When the Ba-Ni-Pt compound Ba$_{8}$Ni$_{3}$Pt in R-3m is calculated with HISS, the density of states N(E) averaged over approximately E$_{F}$ ± 0.4 eV is 0.541 states/eV per atom and the energy relative to the composition-weighted average of Ba$_{2}$Pt and Ba$_{2}$Ni in their R-3m forms is 1.257 meV atom⁻¹.

When rock-salt InAs in Fm-3m is calculated with PBEsol, the density of states N(E) averaged over approximately E$_{F}$ ± 0.4 eV is 0.494 states/eV per atom.

When the Y-Lu-Co compound YLu$_{3}$Co$_{4}$ in Cm is calculated with r2SCAN, the density of states N(E) averaged over approximately E$_{F}$ ± 0.4 eV is 1.011 states/eV per atom, the highest Gamma-point phonon wavenumber of the calculated cell is 287.6 1/cm and the energy relative to the composition-weighted average of YCo and LuCo in their Cmcm forms is 3.244 meV atom⁻¹.

When the zirconium titanium nitride Zr$_{5}$TiN$_{6}$ in P-3m1 is calculated with r2SCAN, the density of states N(E) averaged over approximately E$_{F}$ ± 0.4 eV is 0.348 states/eV per atom.

When the Ag-Al compound AgAl in Pmma is calculated with HSE06, the density of states N(E) averaged over approximately E$_{F}$ ± 0.4 eV is 0.170 states/eV per atom.

We ran PBEsol on SrFeCoSi2 in F222 and found that its density of states N(E) averaged over approximately E$_{F}$ ± 0.4 eV is 0.615 states/eV per atom.

We ran LDA on the cobalt iridium germanide CoIrGe$_{2}$ in Pmn2$_{1}$ and found that its density of states N(E) averaged over approximately E$_{F}$ ± 0.4 eV is 0.768 states/eV per atom.

We ran SOGGA on Si$_{3}$C in P3m1 (12 GPa) and found that its density of states N(E) averaged over approximately E$_{F}$ ± 0.4 eV is 0.297 states/eV per atom.